DFT results

When a free-standing Hf0.5Zr0.5O2 slab (parent phase: tetragonal P42/nmc, orientation: (101), cation layers: 10) (indexed on a 3.6 × 3.6 × 5.2 Å cell, Hf and Zr in alternate planes, bare) is calculated with r2SCAN+rVV10 (remark: not checked against measurements), the mean bond length of surface oxygen with 3 cation neighbours is 2.23 Å, the average Bader charge of 3-fold coordinated surface O is -1.34 e, the mean bond length of surface oxygen with 4 cation neighbours is 2.20 Å and the average Bader charge of 4-fold coordinated surface O is -1.33 e.
We ran r2SCAN+rVV10 on an unsupported (001) nanosheet comprising 3 cationic layers of orthorhombic Pca21-ZrO2 (polar axis c, with 2 H2O taken up on each face and 1 × (H⁺ taken off on the positive face and H⁺ added on the negative face) per 27 Å² cell) (remark: not checked against measurements) and found that its ⟨dM–O⟩ for μ_3-O at the negative polar surface is 2.11 Å, its ⟨q_Bader⟩ of O bound to 3 cations at the P− face is -1.32 e, its average M–OH bond length for OH attached to 1 metal center at the P− surface is 2.16 Å, its mean q_Bader of OH bound to 1 cation (P− surface) is -0.70 e, its mean bond length ⟨d⟩ between OH and its 2 cation neighbours on the face with negative bound charge is 2.20 Å and its mean Bader charge of μ_2-OH on the face at the negative end of the polarization is -0.69 e.
When a freestanding HfO2 membrane with (-101) faces and 8 cation layers, derived from the monoclinic P21/c polymorph (with 5 H2O taken up on each face per 35 Å² cell) is calculated with r2SCAN+rVV10 (remark: not checked against measurements; some molecules are loosely bound and turn easily; sensitive to the arrangement of H), the average M–O_3c bond length at the higher-vacuum-level surface is 2.10 Å, the mean QTAIM charge of O coordinated by 3 cations at the surface with the higher vacuum level is -1.30 e, the mean bond distance of OH attached to 1 cation on the side with the higher vacuum level is 2.13 Å, the average Bader charge q(OH) at sites with 1 nearest-neighbour cation on the face of higher vacuum level is -0.70 e, the avg. bond length of OH bound to 2 cations (higher-E_vac face) is 2.24 Å and the avg. Bader charge of 2-fold cation-coordinated OH on the slab face with higher E_vac is -0.71 e.